DFT results

[DFT-HSE06] KCdCrBr6 (space group P312), -0.5% biaxial strain in the (0001) plane: volume = 33.5 Å³/atom